First-principles data

We ran r2SCAN on Hf4AlC3 (space group P63/mmc) and found that its bulk modulus is 178 GPa.
When MgHf3N (space group Pm-3m) is calculated with r2SCAN, the bulk modulus is 144 GPa.
We ran r2SCAN on Hf2B3 (space group Cmcm) and found that its bulk modulus is 231 GPa.
We ran r2SCAN on RbBeNbO4 (space group P31c) and found that its bulk modulus is 40 GPa.